Calculated properties

polar orthorhombic (Pca21) ZrO2 with Gd on 6.25% of the cation sites and compensating vacancies on 1.56% of the O sites ((001) film at +3% biaxial strain, one quasi-random Zr30Gd2O63 cell) was studied in r2SCAN+rVV10, where its Born effective charge Z* of Gd (average) equals 4.04 e, its Born effective charge Z* of Zr (average) equals 5.34 e and its Born effective charge Z* of O (average) equals -2.67 e.

polar orthorhombic (Pca21) HfO2 with Gd on 6.25% of the cation sites and compensating vacancies on 1.56% of the O sites ((111) film at -1% biaxial strain, one quasi-random Hf30Gd2O63 cell) was studied in r2SCAN+rVV10, where its Born effective charge Z* of Gd (average) equals 4.03 e, its Born effective charge Z* of Hf (average) equals 5.17 e and its Born effective charge Z* of O (average) equals -2.59 e.